As measured, ScS (Fm-3m) has a density of 3.66 g/cm³ (x-ray). We ran DFT-r2SCAN on ScS (P6$_3$/mmc) and found that its crystal density is 3.55 g/cm3, its cohesion energy is 5.55 eV/atom and its DOS at E$_F$ is 0.536 per eV per atom.
When SrAlH4Cl (P-1) is calculated with DFT-r2SCAN, the crystal density is 1.95 g/cm3, the energy above the lowest-energy combination of other phases is 51 meV atom⁻¹ and the cohesion energy is 3.08 eV/atom.
When MgCuAs (Pnma) is calculated with DFT-r2SCAN, the crystal density is 5.56 g/cm3, the energy above the lowest-energy combination of other phases is 15 meV atom⁻¹, the cohesion energy is 3.26 eV/atom and the DOS at E$_F$ is 0.02 per eV per atom.
When AgLi$_3$Te$_2$ (Ibam) is calculated with DFT-r2SCAN, the crystal density is 4.55 g/cm3, the energy above the lowest-energy combination of other phases is 9 meV atom⁻¹ and the cohesion energy is 2.94 eV/atom.
We ran DFT-r2SCAN on Cu$_2$CaS$_2$ (P$\bar{3}$m1) and found that its crystal density is 4.50 g/cm3, its energy above the lowest-energy combination of other phases is 17 meV atom⁻¹ and its cohesion energy is 4.26 eV/atom.
We ran DFT-r2SCAN on AuCsF$_6$ (R$\bar{3}$m) and found that its crystal density is 4.91 g/cm3, its energy above the lowest-energy combination of other phases is 10 meV atom⁻¹ and its cohesion energy is 2.84 eV/atom.
We ran r2SCAN+rVV10 on La$_3$SbSe$_3$ (Cc) and found that its crystal density is 6.54 g/cm3, its energy above the lowest-energy combination of other phases is 3 meV atom⁻¹ and its cohesion energy is 5.48 eV/atom.
We ran DFT-r2SCAN on alpha-Cd$_3$TeO$_6$ and found that its crystal density is 7.42 g/cm3, its energy above the lowest-energy combination of other phases is 10 meV atom⁻¹ and its cohesion energy is 3.56 eV/atom.
We ran DFT-r2SCAN on Ni$_2$Ba$_2$Br (P$\bar{6}$m2) and found that its crystal density is 5.53 g/cm3, its energy above the lowest-energy combination of other phases is 6 meV atom⁻¹, its cohesion energy is 3.71 eV/atom and its DOS at E$_F$ is 0.27 per eV per atom.
We ran r2SCAN+rVV10 on TlBiO2(NO3)2 (I212121) and found that its crystal density is 6.65 g/cm3, its energy above the lowest-energy combination of other phases is 26 meV atom⁻¹ and its cohesion energy is 3.76 eV/atom.
We ran r2SCAN+rVV10 on Ba5Si3 (I4/mcm) and found that its crystal density is 4.35 g/cm3, its energy above the lowest-energy combination of other phases is 28 meV atom⁻¹, its cohesion energy is 3.67 eV/atom and its DOS at E$_F$ is 0.40 per eV per atom.
We ran DFT-r2SCAN on Cu$_2$BaTe$_2$ (Pnma) and found that its crystal density is 6.67 g/cm3, its energy above the lowest-energy combination of other phases is 28 meV atom⁻¹ and its cohesion energy is 3.74 eV/atom.
When AlNa$_3$Br$_6$ (R3) is calculated with r2SCAN+rVV10, the crystal density is 3.55 g/cm3 and the cohesion energy is 3.14 eV/atom.
When LuK$_3$I$_6$ (R3) is calculated with r2SCAN+rVV10, the crystal density is 3.88 g/cm3, the energy above the lowest-energy combination of other phases is 25 meV atom⁻¹ and the cohesion energy is 3.20 eV/atom.
When Ni$_4$Th$_4$Na (Pmmn) (spin polarisation off) is calculated with r2SCAN+rVV10, the crystal density is 9.61 g/cm3, the cohesion energy is 5.45 eV/atom and the DOS at E$_F$ is 0.802 per eV per atom.
We ran DFT-r2SCAN on NiZrSi (Pnma) and found that its crystal density is 6.64 g/cm3, its energy above the lowest-energy combination of other phases is -36 meV atom⁻¹, its cohesion energy is 5.94 eV/atom and its DOS at E$_F$ is 0.16 per eV per atom.
We ran DFT-r2SCAN on Ti$_4$B$_8$H (Fmm2) (spin polarisation off) and found that its crystal density is 4.45 g/cm3, its cohesion energy is 6.33 eV/atom and its DOS at E$_F$ is 0.211 per eV per atom.
When AlIr$_2$Ba$_2$ (C2/c) is calculated with DFT-PBE, the crystal density is 8.97 g/cm3, the cohesion energy is 4.73 eV/atom and the DOS at E$_F$ is 0.45 per eV per atom.
We ran optB86b-vdW on ThTeSe$_4$ (Cmc2$_1$) and found that its crystal density is 5.88 g/cm3.
We ran r2SCAN+rVV10 on Sr$_2$TeCl$_2$ (P$\bar{3}$m1) and found that its crystal density is 3.93 g/cm3, its energy above the lowest-energy combination of other phases is 16 meV atom⁻¹ and its cohesion energy is 4.36 eV/atom.
When KBi2CuS4 (P21/m) is calculated with DFT-r2SCAN, the crystal density is 5.31 g/cm3, the energy above the lowest-energy combination of other phases is 34 meV atom⁻¹ and the cohesion energy is 3.25 eV/atom.
When K2PtI6 (Fm-3m) is measured, the density is 4.963 g/cm³ (298 K). When K2PtI6 (P21/c) is calculated with r2SCAN+rVV10, the crystal density is 5.15 g/cm3, the energy above the lowest-energy combination of other phases is -32 meV atom⁻¹ and the cohesion energy is 2.73 eV/atom.
Experiment gives LiBO2 (phase not stated) a density of 2.18 g/cm³ (298 K, monoclinic). We ran DFT-r2SCAN on LiBO$_2$ (I$\bar{4}$2d) and found that its crystal density is 2.89 g/cm3, its energy above the lowest-energy combination of other phases is -17 meV atom⁻¹ and its cohesion energy is 5.89 eV/atom.
When NiHf$_2$ (I4/mcm) is calculated with DFT-r2SCAN, the crystal density is 12.98 g/cm3, the energy above the lowest-energy combination of other phases is 13 meV atom⁻¹, the cohesion energy is 6.11 eV/atom and the DOS at E$_F$ is 0.65 per eV per atom.
Experimentally, Al2U (Fd-3m) has a density of 8.14 g/cm³ (theoretical density). We ran DFT-r2SCAN on Al$_2$U (P6$_3$/mmc) and found that its crystal density is 8.28 g/cm3, its cohesion energy is 4.49 eV/atom and its DOS at E$_F$ is 0.565 per eV per atom.
When Nb3Sb (Pm-3n) is measured, the density is 9.126 g/cm³ (β-W). When Cr3Si-type Nb$_3$Sb is calculated with DFT-r2SCAN, the crystal density is 9.03 g/cm3, the energy above the lowest-energy combination of other phases is -140 meV atom⁻¹, the cohesion energy is 5.82 eV/atom and the DOS at E$_F$ is 0.33 per eV per atom.
We ran DFT-r2SCAN on BeCrBaP$_2$ (I$\bar{4}$m2) and found that its crystal density is 4.39 g/cm3, its energy above the lowest-energy combination of other phases is 73 meV atom⁻¹, its cohesion energy is 4.00 eV/atom and its DOS at E$_F$ is 0.35 per eV per atom.
In experiments on BiTh2N2 (I4/mmm), the density is 10.3 g/cm³ (U2N2Sb type, body-centered tetragonal, X-ray density). When BiTh2N2 (I4/mmm) is calculated with DFT-r2SCAN, the crystal density is 9.94 g/cm3, the cohesion energy is 6.47 eV/atom and the DOS at E$_F$ is 0.16 per eV per atom.
When ThTe3 (P21/m) is measured, the density is 7.44 g/cm³ (monoclinic, X-ray). We ran rev-vdW-DF2 on ThTe$_3$ (P2$_1$/m) and found that its crystal density is 7.26 g/cm3 and its energy above the lowest-energy combination of other phases is -4 meV atom⁻¹.
When Ti3SiC2 (P63/mmc) is measured, the density is 4.52 g/cm³ (theoretical (X-ray) density). We ran DFT-r2SCAN on Ti3SiC2 (P63/mmc) and found that its crystal density is 4.51 g/cm3, its energy above the lowest-energy combination of other phases is -9 meV atom⁻¹, its cohesion energy is 6.59 eV/atom and its DOS at E$_F$ is 0.36 per eV per atom.
We ran r2SCAN+rVV10 on SnRb$_2$OF$_4$ (P4/mmm) and found that its crystal density is 4.15 g/cm3 and its cohesion energy is 4.23 eV/atom.
As measured, MoLi2O4 (R-3) has a density of 3.03 g/cm³ (single crystal). We ran DFT-r2SCAN on MoLi$_2$O$_4$ (R$\bar{3}$) and found that its crystal density is 3.07 g/cm3, its energy above the lowest-energy combination of other phases is -61 meV atom⁻¹ and its cohesion energy is 5.20 eV/atom.